DFT results

r²SCAN gives InGa2AlSb2As2 [Cm, No. 8] a calculated smallest direct gap of 0.541 eV.
r²SCAN gives Ba2MgCdZn2Se6 [C2/m] a shortest distance from Zn to its first shell of neighbours of 2.435 Å and a longest distance from Zn to its first shell of neighbours of 2.513 Å.